DFT results

| Formula | Case | Method | Formed Hf-O bond length in the final state (FS) [Å] | Formed H-O bond length in the final state (FS) [Å] |
|---|---|---|---|---|
| hydroxylated (101) surface of α-cristobalite SiO$_{2}$, 4.9 OH nm⁻², all single silanols | reaction O-Hf(C5H5)2Cl* + H2O → O-Hf(C5H5)2(OH)* + HCl (co-reactant's ligand exchange; following O-H* + HfCp2Cl2 → O-Hf(C5H5)2Cl* + HCl; the grafted Hf is bonded to one O of the surface), lateral cell area of 1.63 nm² | r²SCAN+rVV10 | 2.00 | 0.99 |